Calculated properties

Crystal, Case, Method, Remark, Bond dissociation energy at 0 K [eV]
gas-phase dissociation HNEtMe → CH2NHMe + CH3, parent molecule: ethylmethylamine, B2GP-PLYP-D3(BJ)//ωB97X-D3(BJ), not checked against measurements, 3.34